First-principles data

With DFT (PBEsol), we obtain for ScGaIn2S6 [Pm] (remark: without LO-TO splitting) an ω$_{max}$(Γ) of 399 1/cm.
Calculations on Mg$_2$NBr [R3m] with GLLB-SC yield a hole conductivity effective mass (directional harmonic mean) of 0.890 m₀.
With DFT (r2SCAN), we obtain for Mg2HgZn3Te6 [P3m1] a m$_e$* of 0.11 m₀.
Calculations on MgCd$_2$ZnTe$_4$ [Pmm2] with DFT (r2SCAN) yield a formation energy from the elements of -0.68 eV per atom.
With PET-MAD-S 1.6 (machine-learned potential), we obtain for KNaLiAsS$_4$ [I$\bar{4}$] a formation energy from the elements of -1.02 eV per atom.
Calculations on BeAg2SnS4 [I-4] with B1WC yield a calculated min. direct gap of 1.999 eV.
Calculations on MgCd2Zn2O5 [R3m] (-2% biaxial strain in the (10-10) plane) with DFT (r2SCAN) yield a mean atomic volume of 13.2 Å³/atom.
Calculations on CsKSbH [P3m1] with B1WC (remark: without LO-TO splitting) yield an ω$_{max}$(Γ) of 1679 1/cm.
Calculations on TiNi2Al9 [P-1] with DFT-LDA yield a mean atomic volume of 14.0 Å³/atom.
Calculations on Mo$_2$WAl [Fm$\bar{3}$m] with DFT (PBEsol) yield a D(E) averaged from about 0.2 eV below to about 0.2 eV above E$_F$ of 0.845 states/eV per atom, a mean carrier speed at the Fermi energy of 4.395 10⁵ m/s, a VRH shear modulus G of 76.36 GPa, an E$_{Hill}$ of 207.1 GPa, an elastic tensor component C$_{11}$ of 290.1 GPa and an elastic tensor component C$_{12}$ of 213.8 GPa.
Calculations on KSbF$_6$ [Fm$\bar{3}$m] with PET-MAD-S 1.6 (machine-learned potential) yield a mean atomic volume of 22.9 Å³/atom.
Calculations on TlTeH [P$\bar{1}$] with rVV10 yield a length of lattice vector a of 4.556 Å, a lattice constant b of 4.556 Å, a lattice constant c of 9.922 Å, a crystallographic density D$_x$ of 6.185 g/cc, a mean nearest-neighbour (NN) spacing of 2.221 Å and a shortest H–neighbor distance in the first coordination shell of 0.753 Å.
With DFT (PBEsol), we obtain for ZnCdSn3O8 [Cm] (+1.5% uniaxial strain along [010], other dimensions held) a wavenumber of the lowest-lying optical phonon at the Brillouin zone centre (negative if imaginary) of 92.49 1/cm.
Calculations on ZrW$_2$Mo$_5$ [I4/mmm] with PET-OMat-S (machine-learned potential) yield an elastic tensor component C$_{44}$ of 79.97 GPa, an isotropic Poisson ratio (VRH) of 0.320, an isotropic aggregate V$_P$ of 5.487 km/s, a transverse acoustic velocity v$_T$ in polycrystalline form of 2.821 km/s and an elastic-constant Debye temperature T$_D$ of 369.8 K.
Calculations on MgCaS$_2$ [R$\bar{3}$m] with DFT (r2SCAN) (remark: without LO-TO splitting) yield an ω$_{max}$(Γ) of 317 1/cm.
Calculations on In4NPAs2 [P3m1] (+1.5% biaxial strain in the (10-10) plane) with GFN1-xTB (tight binding) yield an E(ε) − E(0) of 3.095 meV/atom and an average in-plane normal stress (+ tensile, − compressive) of 1.274 GPa.